DFT results

Compound; Case; Theory; Remark; Result
amorphous InGaZnO4 with 6.9 OH per nm²; band of the O-H stretch of hydrogen-bonded OH bonded to Ga and In (one mode per cell) at the reacting site before the step O-MoO2Cl* + H2O → O-MoO2(OH)* + HCl (earlier: MoO2Cl2 binds at O-H and loses Cl as HCl), 1.2 nm² cell; GGA-PBEsol; "not checked against measurements; one small patch, and a learned potential made the glass; rough, from few k-points"; infrared intensity per cell, sum of the two in-plane polarizations 2300 km/mol
(2×1)-reconstructed Si(100) surface with each dimer capped by one NH₂ and one H and all NH₂ on the same side of the row; band of the Si-N stretch of NH2 bonded to Hf and Si (one mode per cell) at the reacting site after the step N-H* + Hf(NEtMe)4 → N-Hf(NEtMe)3* + HNEtMe, 1.2 nm² cell; GGA-PBEsol; "not checked against measurements; the product may have lower forms; rough, from few k-points"; infrared intensity per cell, sum of the two in-plane polarizations 63 km/mol
low-cristobalite SiO₂(101) (single-silanol coverage: 4.9 nm⁻²); band of the O-H stretch of weakly hydrogen-bonded OH bonded to Si (2 modes per cell) at the reacting site before the step B-O-H* + HfCl4 → B-O-HfCl3* + HCl (earlier: BCl3 binds at O-H and loses Cl as HCl, then H2O replaces the grafted group's Cl with OH, releasing HCl (twice)), 1.6 nm² cell; GGA-PBEsol; not checked against measurements; infrared intensity per cell for polarization perpendicular to the surface 2.0 km/mol
Ru(0001) covered by a quarter monolayer of hcp-hollow O in a (2×2) structure; band of the umbrella of CH3 bonded to three Ru (one mode per cell) at the reacting site after the step AlMe3 → AlMe2* + Me*, 1.0 nm² cell; GGA-PBEsol; "not checked against measurements; the product may have lower forms"; infrared intensity per cell for polarization perpendicular to the surface 9.9 km/mol
amorphous HfO₂ with a surface OH density of 6.7 nm⁻²; "band of the rock of CH3 bonded to Si (the highest in wavenumber of 3 such; 3 modes per cell) at the reacting site after the step O-H* + SiMe3(NMe2) → O-SiMe3* + HNMe2, 1.2 nm² cell"; r²SCAN+rVV10; "not checked against measurements; one small patch, and a learned potential made the glass; the product may have lower forms"; infrared intensity per cell for polarization perpendicular to the surface 38 km/mol
bare Mo(110) surface; band of the symmetric Mo-F stretch of F bonded to three Mo (one mode per cell) at the reacting site before the step F* + SiF3* → SiF4 (earlier: SiF4 dissociates at its bond to F), 1.1 nm² cell; GGA-PBEsol; not checked against measurements; infrared intensity per cell for polarization perpendicular to the surface 0.0 km/mol
GaN(101̄0) with NH₂ and H coadsorbed one per site on all first-layer Ga and N atoms respectively; "band of the rock of NH2 bonded to Ga (mixed with the wag of NH2 bonded to Ga and Hf; twist of NH2 bonded to Ga and Hf; the higher in wavenumber of 2 such; one mode per cell) at the reacting site after the step N-H* + HfCl4 → N-HfCl3* + HCl, 1.0 nm² cell"; GGA-PBEsol; "not checked against measurements; the product may have lower forms; rough, from few k-points"; infrared intensity per cell, sum of the two in-plane polarizations 79 km/mol
β-Si3N4(0001) with 6.0 F and 6.0 NH per nm²; band of the N-H stretch of weakly hydrogen-bonded NH bonded to two Si (9 modes per cell), 1.5 nm² cell; GGA-PBEsol; not checked against measurements; infrared intensity per cell for polarization perpendicular to the surface 160 km/mol